| Compound | Symmetry | System | Functional | Remark | Result | measured |
|---|---|---|---|---|---|---|
| A15 Nb3Au | - | Li_Au defect, on 1 of 8 sublattice sites | GGA-PBE | - | cell parameter a 5.222 angstrom; avg. dopant–NN distance (12 neighbors) 2.871 angstrom; volumetric strain based on volume per atom -0.523 % | - |
| AlBN2 | R3m, #160 | Ge_Al defect, on 1 of 7 sublattice sites | r2SCAN meta-GGA | - | cell parameter a 2.851 angstrom; lattice parameter c 14.04 angstrom; avg. dopant–NN distance (4 neighbors) 1.834 angstrom; volumetric strain based on volume per atom 0.397 % | - |
| Zr2GeSiO8 | Cmm2, #35 | - | GGA-PBE | - | cell parameter a 6.507 angstrom; lattice constant b 6.558 angstrom; lattice parameter c 6.138 angstrom | - |
| PdPb2 | I4/mcm, #140 | - | r2SCAN meta-GGA | - | cell parameter a 6.939 angstrom; lattice parameter c 5.907 angstrom | a = 6.84, c = 5.82 Å (CuAl2 type (C16)) |
| ScTaFe2 | Fm-3m, #225 | Mn_Fe defect, on 1 of 16 sublattice sites | GGA-PBEsol | - | cell parameter a 6.058 angstrom; avg. dopant–NN distance (8 neighbors) 2.618 angstrom; volumetric strain based on volume per atom 0.106 % | - |
| SnSi4Ge5 | Cm, #8 | - | r2SCAN meta-GGA | - | cell parameter a 13.24 angstrom; lattice constant b 3.997 angstrom; lattice parameter c 9.792 angstrom | - |
| ScGaZnO4 | R3m, #160 | - | GGA-PBEsol | - | cell parameter a 3.269 angstrom; lattice parameter c 25.46 angstrom; density ρ 5.159 g/cm^3; mean NN distance 1.962 angstrom; shortest nearest-neighbor distance 1.888 angstrom | - |
| Ga7As3Sb4 | Cm, #8 | Ge_Ga defect (site 7 of 7), dopant: Ge, 7.14% | r2SCAN meta-GGA | - | cell parameter a 18.25 angstrom; lattice constant b 4.236 angstrom; lattice parameter c 10.30 angstrom; avg. dopant–NN distance (4 neighbors) 2.587 angstrom; volumetric strain based on volume per atom 1.107 % | - |
| NbBr4 (niobium tetrabromide) | C2/m, #12 | Te_Br defect (site 3 of 3), dopant: Te, 12.5% | r²SCAN+D3(BJ) | doubtful | cell parameter a 12.37 angstrom | - |
| K2SnGeSb2 | P3m1 | Bi substituting for Sn (site 1 of 2), 1 in 8 | r2SCAN meta-GGA | - | cell parameter a 4.302 angstrom; lattice parameter c 26.07 angstrom; avg. dopant–NN distance (3 neighbors) 2.948 angstrom; volumetric strain based on volume per atom 0.868 % | - |
| KLaTi2O6 | Amm2 | F substituting for O (site 3 of 3), 1 in 18 | GGA-PBE | - | cell parameter a 7.941 angstrom; lattice constant b 5.572 angstrom; lattice parameter c 5.575 angstrom; avg. dopant–NN distance (2 neighbors) 2.083 angstrom; volumetric strain based on volume per atom 0.229 % | - |
| pyrite iron disulphide | Pa-3, #205 | Ir_Fe defect, on 1 of 8 sublattice sites | GGA-PBE | - | cell parameter a 5.441 angstrom; avg. dopant–NN distance (6 neighbors) 2.348 angstrom; volumetric strain based on volume per atom 2.046 % | - |
| Sc2OSeTe | R3m, #160 | - | GGA-PBEsol | - | cell parameter a 3.642 angstrom; lattice parameter c 24.75 angstrom; density ρ 5.474 g/cm^3; mean NN distance 2.464 angstrom; shortest nearest-neighbor distance 2.105 angstrom | - |
| WMoAl10 | P312, #149 | - | DFT-LDA | - | cell parameter a 4.851 angstrom; lattice parameter c 8.768 angstrom | - |
| MoGeSi | I4mm, #107 | - | GGA-PBE | - | cell parameter a 3.275 angstrom; lattice parameter c 8.081 angstrom | - |
| GeSi5N8 | Pm, #6 | Al_Si defect (site 1 of 5), dopant: Al, 10% | GGA-PBEsol | - | cell parameter a 7.758 angstrom; lattice constant b 2.951 angstrom; lattice parameter c 7.747 angstrom; avg. dopant–NN distance (4 neighbors) 1.824 angstrom; volumetric strain based on volume per atom 1.681 % | - |
| HfTi2SiO8 | Pm | F substituting for O (site 8 of 8), 6.25% F | GGA-PBEsol | - | cell parameter a 4.555 angstrom; lattice constant b 2.990 angstrom; lattice parameter c 9.157 angstrom; avg. dopant–NN distance (3 neighbors) 2.163 angstrom; volumetric strain based on volume per atom 1.555 % | - |
| MnCo2 | P-3m1, #164 | Cr_Mn defect, on 1 of 9 sublattice sites | DFT-LDA | - | cell parameter a 2.396 angstrom; lattice parameter c 5.886 angstrom; avg. dopant–NN distance (12 neighbors) 2.397 angstrom; volumetric strain based on volume per atom 0.309 % | - |
| Sc3In2N5 | R-3m | Cd substituting for In, 1 in 6 | DFT-LDA | - | cell parameter a 3.208 angstrom; lattice parameter c 38.49 angstrom; avg. dopant–NN distance (6 neighbors) 2.360 angstrom; volumetric strain based on volume per atom 0.309 % | - |
| SrCaCu10 | P6/mmm | - | GGA-PBE | - | cell parameter a 5.194 angstrom; lattice parameter c 8.108 angstrom | - |
| D022 NbAl3 | I4/mmm | - | DFT-LDA | - | cell parameter a 3.797 angstrom; lattice parameter c 8.520 angstrom | a = 3.844, c = 8.605 Å (D022) |
| Ru4GeSi3 | R3 | In substituting for Ge, 1 in 4 | r2SCAN meta-GGA | - | cell parameter a 6.695 angstrom; lattice parameter c 8.393 angstrom; avg. dopant–NN distance (13 neighbors) 2.797 angstrom; volumetric strain based on volume per atom 1.518 % | - |
| TiNbB2 | Amm2, #38 | - | r2SCAN meta-GGA | - | cell parameter a 3.096 angstrom; lattice constant b 3.286 angstrom; lattice parameter c 8.647 angstrom; density ρ 6.132 g/cm^3; mean NN distance 2.111 angstrom; shortest nearest-neighbor distance 1.840 angstrom | - |
| MgCd2SeTe2 | P3m1 | Bi substituting for Te (next to 4 Cd), 1 in 8 | r2SCAN meta-GGA | - | cell parameter a 4.476 angstrom; lattice parameter c 11.18 angstrom; avg. dopant–NN distance (4 neighbors) 2.845 angstrom; volumetric strain based on volume per atom 0.271 % | - |
| KY2CuS4 | Cmcm | Pd substituting for Cu, 1 in 4 | GGA-PBEsol | - | cell parameter a 3.891 angstrom; lattice constant b 13.36 angstrom; lattice parameter c 13.57 angstrom; avg. dopant–NN distance (4 neighbors) 2.408 angstrom; volumetric strain based on volume per atom 0.447 % | - |
| InAs (indium(III) arsenide) | P3m1, #156 | O_As defect, on 1 of 18 sublattice sites | GGA-PBEsol | - | cell parameter a 4.274 angstrom; lattice parameter c 6.967 angstrom; avg. dopant–NN distance (4 neighbors) 2.321 angstrom; volumetric strain based on volume per atom -2.504 % | - |
| A15 Mo3Al | - | Hg_Al defect, on 1 of 8 sublattice sites | GGA-PBEsol | - | cell parameter a 4.941 angstrom; avg. dopant–NN distance (12 neighbors) 2.810 angstrom; volumetric strain based on volume per atom 1.099 % | - |
| PtNiGe2 | P21/m, #11 | - | GGA-PBEsol | - | cell parameter a 5.454 angstrom; lattice constant b 3.596 angstrom; lattice parameter c 5.994 angstrom; density ρ 11.27 g/cm^3; mean NN distance 2.390 angstrom; cell angle beta (conventional cell) 90.10 ° | - |
| hexagonal diamond Si | P63/mmc | - | GGA-PBE | - | cell parameter a 3.850 angstrom; lattice parameter c 6.363 angstrom; density ρ 2.283 g/cm^3; mean NN distance 2.363 angstrom; shortest distance between non-H atoms 2.363 angstrom | a = 3.8, c = 6.28 Å (δ, hP4, metastable, decompressed from β-Si); Si (phase not stated): density = 2.33 g/cm³ (p+ diffused layer) |
| Al2PAs | P3m1 | Be substituting for Al (site 4 of 6), 1 in 24 | DFT-LDA | - | cell parameter a 3.890 angstrom; lattice parameter c 19.14 angstrom; avg. dopant–NN distance (4 neighbors) 2.234 angstrom; volumetric strain based on volume per atom -1.181 % | - |
| Sn2S3Se | P3m1, #156 | - | r²SCAN+D3(BJ) | - | cell parameter a 3.700 angstrom; lattice parameter c 12.05 angstrom | - |
| vacancy-ordered double perovskite cesium hexachloromolybdate(IV) | - | - | GGA-PBE | - | cell parameter a 10.61 angstrom | a = 10.27 Å (K2PtCl6 type, X-ray powder diffraction) |